Simulation summary

Compound & Case & Method & Remark & Piezoelectric charge coefficient (d31) [pm/V] & Piezoelectric charge coefficient (d32) [pm/V] & Piezoelectric charge coefficient (d15) [pm/V] & Piezoelectric charge coefficient (d24) [pm/V] \\
\hline
polar Pca2₁ ZrO₂ with cation-site V and anion-site N fractions of 6.25% and 3.12% respectively & stress-free, one quasi-random Zr30V2O62N2 cell, single domain, axis 1 the long one and 3 along the polarization as counted from fluorite & DFT-PBEsol & not checked against measurements & -5.8 & -3.4 & -6.4 & 10.2 \\